Simulation summary

[r²SCAN on HSE06 geometries] diamond cubic elemental silicon in Fd-3m, oxygen–indium defect pair (O_i–In_Si), charge 0, spin 1/2, about Cs symmetry, nucleus: Si with 4 Si at 2.35 to 2.36 Å, 7.47 Å from the atom with the most spin (remark: the isotropic part lacks core polarization): isotropic ²⁹Si hyperfine coupling a = -25.2 MHz, axial ²⁹Si hyperfine coupling b (A∥ = a + 2b) = -3.58 MHz